formula; symmetry; theory; density of states within about 0.2 eV of the Fermi energy [states/eV per atom]; DOS spin polarization near E_F [%]; maximum site-projected spin moment [μ_B]
europium oxyiodide; P4/nmm; rev-vdW-DF2; 2.051; 98.06; 6.124